Computed values

WMg$_{2}$TeO$_{8}$ [P2]
functional: PBEsol
volume per atom: 11.0 Å³/atom

Sb2ScBiSe3Te3 [Pm]
functional: HSE06+D3
volume per atom: 29.7 Å³/atom

Cd3Hg2S4Te [Imm2]
functional: Stillinger-Weber (force field)
volume per atom: 26.5 Å³/atom

VGaO3 [P63/mmc]
functional: PBEsol
volume per atom: 10.3 Å³/atom